Simulation summary

[GGA-PBEsol] tetragonal CoNi in P4/mmm, tetragonal: computed bandgap = 0.00 eV
[r²SCAN+D3(BJ)] trigonal ordered Sn₀.₅Ge₀.₅Se₂ in P3̄m1, trigonal, [0001] axis strained uniaxially by -1.2%: cell volume per atom = 24.3 A^3/atom